Computed values

At the PBEsol level, CdZnGe2O6 [R3] (at the lattice parameters of CdZnHf2O6) shows an electron effective mass of 0.15 m_e.
According to LDA, WSSe [Cm] (remark: doubtful) has an electron effective mass of 0.47 m_e.
At the LDA level, Ba3Ga3Si2TaO14 [P321] shows an electron effective mass of 0.58 m_e.
According to PBEsol, AlGa3N4 [P3m1] (-2.25% uniaxial deformation along [11-20], cell otherwise fixed) has an electron effective mass of 0.21 m_e.
According to AM05, wurtzite SiC ((10-10)-plane biaxial strain: +1.2%) has an electron effective mass of 0.36 m_e. Experimentally, unstrained SiC (phase not stated) has an electron mass of 0.6 m_e (mean value).
At the PBE+D3(BJ) level, SrSnS3 [Pnma] (+4.5% uniaxial deformation along [100]) shows an electron effective mass of 0.55 m_e.
At the PBEsol level, GeSiO4 [Cmmm] (at the lattice parameters of SnSiO4) shows an electron effective mass of 0.17 m_e.
At the LDA level, AuGaF4 [Cmmm] (remark: doubtful: the gap is so narrow that the bands may be inverted) shows an electron effective mass of 0.60 m_e.
At the PBEsol level, BaPbTi2O6 [Pmm2] (-1.5% biaxial strain in the (001) plane) (remark: doubtful) shows an electron effective mass of 0.68 m_e.
According to PBEsol, InGaAl4As6 [C222] has an electron effective mass of 0.08 m_e.
At the PBEsol level, BaSrTi2O6 [P4mm] (+1.6% uniaxial deformation along [110]) shows an electron effective mass of 0.58 m_e.
At the LDA (VWN) level, C [Fd-3m] (remark: doubtful: the result may have an error that comes from the set-up or the analysis) shows an electron effective mass of 0.40 m_e. Experiment gives it an electron mass of 0.386 m_e (diamond, single crystal, conductivity, time-resolved cyclotron resonance).